First-principles data

r2SCAN+rVV10 run on NbPCl₁₀ (P1̄, triclinic) finished: electric field gradient Vzz at P = 0.32 ×10²¹ V/m², quadrupole asymmetry parameter for phosphorus = 0.59